1. anorpiment (arsenic trisulfide): r2SCAN+rVV10 total magnetic moment per atom 0.00 μB/atom
2. Ba2ZnGaAsO3 in P4/nmm: HSE06+D3 total magnetic moment per atom 0.00 μB/atom
3. Rb$_2$CuVTe$_2$Se$_2$ in Fdd2: r2SCAN+rVV10 total magnetic moment per atom 0.00 μB/atom
4. LuCo in Pm-3m: r2SCAN total magnetic moment per atom 0.00 μB/atom
5. lutetium niobium oxide LuNb$_3$O$_6$ in R$\bar{3}$: r2SCAN total magnetic moment per atom 0.00 μB/atom
6. mercury gold tin telluride HgAu$_2$SnTe$_4$ in I$\bar{4}$2m: r2SCAN+rVV10 total magnetic moment per atom 0.00 μB/atom
7. CeY2Nb3O12 in C2/c: r2SCAN (remark: the magnetic order is undecided) total magnetic moment per atom 0.06 μB/atom
8. strontium magnesium silicide Sr$_{10}$Mg$_9$Si$_{10}$ in P$\bar{4}$: r2SCAN total magnetic moment per atom 0.00 μB/atom
9. Sr2MgCdAs2Se in P63mc: r2SCAN total magnetic moment per atom 0.00 μB/atom
10. CrVO4-type indium phosphate: HSE06 total magnetic moment per atom 0.00 μB/atom
11. triclinic WO3 in P-1: r2SCAN+rVV10 total magnetic moment per atom 0.00 μB/atom
12. bismuth arsenate in I4$_1$/a: r2SCAN total magnetic moment per atom 0.00 μB/atom
13. lithium ruthenium oxide LiRuO$_3$ in R$\bar{3}$: r2SCAN total magnetic moment per atom 0.00 μB/atom
14. Ba$_3$Ca$_4$H$_{12}$BrCl in P$\bar{6}$: r2SCAN total magnetic moment per atom 0.00 μB/atom
15. Th3Ni3As4 in I-43d: r2SCAN+rVV10 total magnetic moment per atom 0.00 μB/atom
16. Sr$_4$Ca$_3$Cd$_4$Sb$_4$Te$_5$ in R$\bar{3}$m: r2SCAN+rVV10 total magnetic moment per atom 0.00 μB/atom
17. monoclinic hafnium oxide in P2$_1$/c: HSE06 total magnetic moment per atom 0.00 μB/atom
18. KNaSr8Sn2Se6S2 in Pmmn: r2SCAN total magnetic moment per atom 0.00 μB/atom
19. CuAl$_2$PN$_4$ in Pmn2$_1$: r2SCAN total magnetic moment per atom 0.00 μB/atom
20. cesium lead telluride Cs$_2$PbTe$_2$ in P$\bar{1}$: r2SCAN total magnetic moment per atom 0.00 μB/atom
21. Y-Ru compound Y$_5$Ru$_3$ in I4/mcm: r2SCAN total magnetic moment per atom 0.00 μB/atom
22. scandium zirconium nitride ScZrN$_2$ in R$\bar{3}$m: r2SCAN total magnetic moment per atom 0.00 μB/atom
23. NaCaTiNbO$_6$ in R3: PBEsol total magnetic moment per atom 0.00 μB/atom
24. Rh2CoSi in Fm-3m: r2SCAN total magnetic moment per atom 0.72 μB/atom
25. Ca-Pd-Ag compound CaPd$_6$Ag in P4/mmm: BEEF-vdW total magnetic moment per atom 0.00 μB/atom
26. cobalt nickel antimonide Co$_2$Ni$_3$Sb in P6$_3$/m: r2SCAN total magnetic moment per atom 0.86 μB/atom
27. zinc indium gallium oxide Zn$_2$InGaO$_5$ in P6$_3$/mmc: r2SCAN total magnetic moment per atom 0.00 μB/atom
28. Ca2Hf2ZrC3O2 in I4/mmm: r2SCAN total magnetic moment per atom 0.00 μB/atom
29. zinc orthoborate in Pnnm: HSE06 total magnetic moment per atom 0.00 μB/atom
30. NiMnFeNbO6 in R3: r2SCAN+rVV10 total magnetic moment per atom 0.20 μB/atom
31. titanium tantalum mercury boride Ti$_4$Ta$_3$Hg$_2$B$_{12}$ in P$\bar{3}$m1: r2SCAN total magnetic moment per atom 0.00 μB/atom
32. Mn-Pt-Au compound MnPtAu in Imm2: r2SCAN total magnetic moment per atom 0.00 μB/atom